With r²SCAN molecular dynamics, we obtain for the recoil ejection of HfF from the surface of monoclinic HfO2(-111), initially bare, with 3.1 HF per nm² added (center-of-mass impulse on HfF along the outward normal, with its Hf atom 2.23 Å below the highest atom and 5 Hf-O bonds to the substrate, cell area 1.31 nm², T = 0 K) (remark: not checked against measurements; it probably comes clear as an ion, and the cost of making it neutral is counted; may be off, as the trajectory didn't conserve energy well; it passes close to another atom; a weaker kick sends it skimming sideways, and might free it in the end; the threshold for a recoil of one of its atoms alone could be quite different) a threshold recoil energy (at which the Hf leaves as HfFO2) of 25.2 eV.